First-principles data

Na2Sc2UTe6 in No. 12 / r2SCAN+rVV10 / net spin moment 0.00 μB per atom